First-principles data

- Na2TiCrSe4 (space group No. 10): DFT-PBEsol (remark: doubtful: it includes the strain energy of another functional's geometry) formation energy per atom -1.03 eV atom⁻¹
- Ba2Sr2SbBiO (space group Cm), 2 + 2 superlattice: MACE-MPA-0 (machine-learned potential) formation energy per atom -1.52 eV atom⁻¹
- CsCl-type RhIn (space group No. 221): hybrid DFT (HSE06) (remark: doubtful: it includes the strain energy of another functional's geometry) formation energy per atom -0.66 eV atom⁻¹
- Mg2TiVIr2Zn2 (space group P-4m2), 1 + 1 superlattice: DFT (LDA) formation energy per atom -0.35 eV atom⁻¹
- AgCuGa2Se2Te2 (space group No. 5): PET-OMat-S+D3(BJ) (machine-learned potential) formation energy per atom -0.29 eV atom⁻¹
- InGaAl2Sb2As2 (space group No. 3), superlattice, 1/1 stacking: DFT-PBEsol formation energy per atom 0.00 eV atom⁻¹
- Ru2Co2Cu2AlGa (space group No. 99), superlattice, 2/2 stacking: DFT (r2SCAN) (remark: doubtful) formation energy per atom -0.01 eV atom⁻¹
- BaSrZr2As4 (space group P-6m2), 1 + 1 superlattice: SevenNet-0 (machine-learned potential) formation energy per atom -1.12 eV atom⁻¹
- SnGeSe4 (space group P2221), 2 + 2 superlattice: DFT (r2SCAN) formation energy per atom -0.35 eV atom⁻¹
- Ti3SnN (space group No. 63): OFR2 (remark: doubtful: it includes the strain energy of another functional's geometry) formation energy per atom -1.09 eV atom⁻¹
- TaNbN2 (space group No. 51), superlattice, 3/3 stacking: DFT-PBEsol formation energy per atom -1.29 eV atom⁻¹
- Cu4Ge2TeSSe4 (space group Cm), 2 + 2 superlattice: PET-OMat-S (machine-learned potential) formation energy per atom -0.21 eV atom⁻¹
- WSiO4 (space group No. 109): DFT (r2SCAN) formation energy per atom -2.29 eV atom⁻¹
- Ti6GeSb (space group No. 38), superlattice, 1/1 stacking: SCAN (remark: doubtful: it includes the strain energy of another functional's geometry) formation energy per atom -0.43 eV atom⁻¹
- Au3InBiSb (space group Cmme), 2 + 2 superlattice: DFT-PBEsol formation energy per atom -0.06 eV atom⁻¹
- NaAgCdSeS (space group No. 156), superlattice, 1/1 stacking: RPA@r2SCAN formation energy per atom -0.75 eV atom⁻¹